When EuRh2P2 in I4/mmm is calculated with DFT-r2SCAN, the states at the Fermi level is 0.78 per eV per atom.

We ran DFT-r2SCAN on HfTaW4 in F-43m, no. 216 and found that its states at the Fermi level is 0.41 per eV per atom.

We ran DFT-r2SCAN on Fe7Ir in Im-3m and found that its states at the Fermi level is 0.72 per eV per atom.

We ran DFT-r2SCAN on KPt2Pb2 in C2/m, no. 12 and found that its states at the Fermi level is 0.51 per eV per atom.

We ran DFT-r2SCAN on MgPt2Zn3Si2 in P3m1 and found that its states at the Fermi level is 0.23 per eV per atom.

We ran DFT-r2SCAN on NbVWRu in F-43m and found that its states at the Fermi level is 0.38 per eV per atom.

When La2Pd2Al3 in C2/m, no. 12 is calculated with DFT-r2SCAN, the states at the Fermi level is 0.64 per eV per atom.

When Ca3ScSe4 in P4/mmm, no. 123 is calculated with DFT-r2SCAN, the states at the Fermi level is 0.28 per eV per atom.